First-principles data

| crystal | method | remark | result |
|---|---|---|---|
| tetragonal CuGaSe2(101) covered by cubic CoSi2(111) | r²SCAN+rVV10 | - | shortest distance across 2.32 Å; interface dipole 0.42 eV |
| cubic NdHg(100) contact to monoclinic Li3TaO4(001) | r²SCAN+rVV10 with HSE06 band edges | this method failed a lab check: a barrier's change between two metals on one substrate; 4f levels left out | electron barrier 1.08 eV; hole barrier 5.07 eV |
| crystalline Ni/a-ZrO2 gate stack, with 7 interfacial O atoms per nm² | r²SCAN | a learned potential made the glass | work function of the parted electrode 6.452 eV; unrelaxed work of separation 2.374 J/m² |
| P-43n Ag3PO4(110) on Pnma LaYO3(100) | r²SCAN+rVV10 | - | work of separation 1.31 J/m²; shortest distance across 2.04 Å; interface dipole -0.55 eV |
| Pmmn TaNi3(001) on Fm-3m GeTe(111) | r²SCAN+rVV10 with HSE06 band edges | this method failed a lab check: a barrier's change between two metals on one substrate | electron barrier 0.15 eV; hole barrier 0.13 eV |
| interface between a-AlBO3 and InAs | r²SCAN with hybrid band edges | a learned potential made the glass; this method failed its lab check | electron barrier 4.861 eV; hole barrier 3.383 eV |
| interface between a-Ga0.6Ta0.4O1.9 and 1L-MoSe2 | r²SCAN | a learned potential made the glass; this method failed its lab check | insulator density 5.780 g/cm³; insulator's optical permittivity 3.450 |
| interface between a-Al0.6B0.4O0.33N0.78 and Si | r²SCAN | a learned potential made the glass; this method failed its lab check | insulator density 2.489 g/cm³; insulator's optical permittivity 3.392 |
| NbC on F-terminated diamond(110) | r²SCAN | - | interface energy -2.67 J/m² |
| LuSi3/a-ZrO2 gate stack | r²SCAN | a learned potential made the glass | work function of the parted electrode 3.643 eV; unrelaxed work of separation 2.257 J/m² |
| R-3m PtTe(0001) on P42/mmc PtS(101) | r²SCAN+rVV10 with HSE06 band edges | this method failed a lab check: a barrier's change between two metals on one substrate | electron barrier 0.81 eV; hole barrier 0.75 eV |
| tetragonal MgF2(100)/tetragonal PrOCl(001) junction | r²SCAN+rVV10 with HSE06 band edges | 4f levels left out | valence offset (film less substrate) -3.35 eV; conduction offset (film less substrate) 0.39 eV |